Mg3Se2S [Cc], (33-1) slab | r2SCAN | γ_surf 0.58 J m-2
ZrCuSiP [P4/nmm], (103) slab | r2SCAN | γ_surf 1.67 J m-2
Sc3Ga4 [Immm], (010) slab | r2SCAN | γ_surf 1.33 J m-2
YCoSi2 [Cmcm], (101) slab, no spin | r2SCAN | γ_surf 1.65 J m-2